Boltzmann equation in r²SCAN gives MnTaO4 (P-1) (remark: without scattering by spins) a r2SCAN Boltzmann-transport lattice thermal conductivity anisotropy (highest/lowest direction) at room temperature of 2.11, a smallest principal value of the lattice thermal conductivity tensor at room temperature from the Boltzmann transport equation with r²SCAN of 5.13 W/m-K and a lattice thermal conductivity (κxx + κyy + κzz)/3 at room temperature (r2SCAN, BTE) of 8.18 W/m-K.

Boltzmann equation in r²SCAN+rVV10 gives orthorhombic MnK2S2 (Ibam) (remark: without scattering by spins) a r2SCAN Boltzmann-transport lattice thermal conductivity anisotropy (highest/lowest direction) at room temperature of 2.44, a smallest principal value of the lattice thermal conductivity tensor at room temperature from the Boltzmann transport equation with r²SCAN of 1.17 W/m-K and a direction-averaged lattice thermal conductivity κL at room temperature from dispersion-corrected r2SCAN of 1.95 W/m-K.

Boltzmann equation in r²SCAN gives monoclinic Al7BN8 (Cm) a r2SCAN Boltzmann-transport lattice thermal conductivity anisotropy (highest/lowest direction) at room temperature of 1.23, a smallest principal value of the lattice thermal conductivity tensor at room temperature from the Boltzmann transport equation with r²SCAN of 47.08 W/m-K, an average phonon linewidth-to-frequency ratio at room temperature from the Boltzmann transport equation with r2SCAN of 0.60 % and a r2SCAN direction-averaged lattice thermal conductivity κL at room temperature of 50.9 W/m-K.

Boltzmann equation in r²SCAN gives tetragonal BeZnO2 (I-42d) a r2SCAN Boltzmann-transport lattice thermal conductivity anisotropy (highest/lowest direction) at room temperature of 1.20, a smallest principal value of the lattice thermal conductivity tensor at room temperature from the Boltzmann transport equation with r²SCAN of 23.44 W/m-K, a mean relative phonon linewidth at room temperature (r2SCAN) of 0.9 % and a lattice thermal conductivity (κxx + κyy + κzz)/3 at room temperature (r2SCAN, BTE) of 26.59 W/m-K.

Boltzmann equation in r²SCAN+rVV10 gives chalcopyrite LiInTe2 (I-42d) a r2SCAN Boltzmann-transport lattice thermal conductivity anisotropy (highest/lowest direction) at room temperature of 1.32, a smallest principal value of the lattice thermal conductivity tensor at room temperature from the Boltzmann transport equation with r²SCAN of 3.96 W/m-K, a mean relative phonon linewidth at room temperature (dispersion-corrected r2SCAN) of 1.3 % and a lattice thermal conductivity (κxx + κyy + κzz)/3 at room temperature (r2SCAN, BTE) of 4.39 W/m-K.

Boltzmann equation in r²SCAN predicts that In2SnTe (I-42d) (remark: without scattering by electrons) has a r2SCAN Boltzmann-transport lattice thermal conductivity anisotropy (highest/lowest direction) at room temperature of 1.07, a smallest principal value of the lattice thermal conductivity tensor at room temperature from the Boltzmann transport equation with r²SCAN of 3.99 W/m-K and a lattice thermal conductivity (κxx + κyy + κzz)/3 at room temperature (r2SCAN, BTE) of 4.18 W/m-K.

Boltzmann equation in r²SCAN gives monoclinic CoSrBaN2 (C2/m) (remark: without scattering by spins) a r2SCAN Boltzmann-transport lattice thermal conductivity anisotropy (highest/lowest direction) at room temperature of 1.71, a smallest principal value of the lattice thermal conductivity tensor at room temperature from the Boltzmann transport equation with r²SCAN of 2.73 W/m-K and a lattice thermal conductivity (κxx + κyy + κzz)/3 at room temperature (r2SCAN, BTE) of 3.80 W/m-K.

Boltzmann equation in r²SCAN+rVV10 predicts that tetragonal GaHg2CuSe4 (I-42m) (remark: without scattering by electrons) has a r2SCAN Boltzmann-transport lattice thermal conductivity anisotropy (highest/lowest direction) at room temperature of 1.89, a smallest principal value of the lattice thermal conductivity tensor at room temperature from the Boltzmann transport equation with r²SCAN of 0.61 W/m-K and a direction-averaged lattice thermal conductivity κL at room temperature from dispersion-corrected r2SCAN of 0.97 W/m-K.